Computed values

compound  symmetry  method  remark  mean electron mass [m_e]
Br<sub>2</sub>ClI<sub>3</sub>Rb<sub>2</sub>Zr  Cm, No. 8  r2SCAN  doubtful  1.53
In<sub>2</sub>LiNaTe<sub>4</sub>  I-4, No. 82  r2SCAN+D3(BJ)  -  0.25
BiFTe  P6<sub>3</sub>mc, No. 186  LDA  -  0.25
K<sub>3</sub>Rb<sub>5</sub>S<sub>4</sub>  Pm, No. 6  r2SCAN  -  0.33
O<sub>2</sub>RbSc  R-3m, No. 166  PBEsol  -  0.60
Pb<sub>2</sub>SnSrTe<sub>4</sub>  P2/m, No. 10  r2SCAN  doubtful  0.14
BaCa<sub>3</sub>Se<sub>4</sub>  Cmmm, No. 65  PBEsol  doubtful  0.39
potassium azide (KN<sub>3</sub>)  R-3m, No. 166  r2SCAN  -  1.05
MgCdGe2As4  I-4  mBJ  -  0.10
Ba<sub>4</sub>O<sub>8</sub>SiSn  Pm, No. 6  r2SCAN  -  0.58
Be<sub>2</sub>CdHg<sub>2</sub>O<sub>5</sub>  R3m, No. 160  HSE06  -  0.22
YGe2TaO8  I-4m2  SCAN  -  1.63
ZrPt2S2Se4  C2/m  r2SCAN+SOC  doubtful  0.79
AsGeMgP  I2<sub>1</sub>2<sub>1</sub>2<sub>1</sub>, No. 24  PBEsol  -  0.16
KORb  F-43m, No. 216  PBEsol  -  0.36
Ba<sub>2</sub>CaNa<sub>3</sub>P<sub>2</sub>Sb  Amm2, No. 38  r2SCAN+D4  -  0.41